Calculated properties

DFT-PBE run on C2TaW (P4/mmm), (001) plane strained biaxially by +2.4%, remaining dimensions unchanged (remark: doubtful) finished: energy relative to the unstrained cell = 32.05 meV/atom
MACE-MPA-0 (machine-learned potential) run on PtRu3 (R-3m), -4.5% [1-100] uniaxial strain, lateral dimensions fixed finished: energy relative to the unstrained cell = 58.37 meV/atom, uniaxial stress, positive in tension = -30.14 GPa
GFN1-xTB (tight binding) run on AlGaInP3 (P3m1), +0.75% biaxial strain parallel to (11-20) finished: energy relative to the unstrained cell = 1.083 meV/atom, mean in-plane stress, positive in tension = 1.000 GPa
DFT-PBE run on AlIn2N7Sc4 (R3m), +1.5% [0001] uniaxial strain, lateral dimensions fixed finished: energy relative to the unstrained cell = 2.975 meV/atom, uniaxial stress, positive in tension = 5.770 GPa
DFT-PBE run on BeLiP (P4/nmm), +0.5% biaxial strain parallel to (001) finished: energy relative to the unstrained cell = 0.309 meV/atom, mean in-plane stress, positive in tension = 0.842 GPa
DFT-PBE run on ordered Si0.125Ge0.875 (Pmm2), -0.5% biaxial strain parallel to (001) finished: energy relative to the unstrained cell = 0.528 meV/atom, mean in-plane stress, positive in tension = -0.661 GPa
DFT-PBEsol run on LaRh3Ga2 (P6/mmm), +2% biaxial strain in the (0001) plane (remark: doubtful) finished: energy relative to the unstrained cell = 7.810 meV/atom
PET-OMat-S (machine-learned potential) run on MnNNb (I4_1md), -1% biaxial strain parallel to (001) finished: energy relative to the unstrained cell = 2.926 meV/atom, mean in-plane stress, positive in tension = -3.584 GPa
DFT-r2SCAN run on CaCH2O3Cl (C2/m), +2% biaxial strain in the (001) plane finished: energy relative to the unstrained cell = 3.444 meV/atom, mean in-plane stress, positive in tension = 2.629 GPa
EAM (force field) run on Al10CuPt4 (I4/mmm), uniaxial [110] strain of -2.4% finished: energy relative to the unstrained cell = 1.402 meV/atom, uniaxial stress, positive in tension = -1.165 GPa
MACE-MPA-0 (machine-learned potential) run on CNNbTa (P4/mmm), -2.4% biaxial strain parallel to (001) finished: energy relative to the unstrained cell = 32.72 meV/atom, mean in-plane stress, positive in tension = -20.62 GPa
DFT-PBE run on TiSnSe4, sheet, +1.2% biaxial strain in its plane finished: energy relative to the unstrained cell = 2.151 meV/atom, mean in-plane stress, positive in tension = 0.828 N/m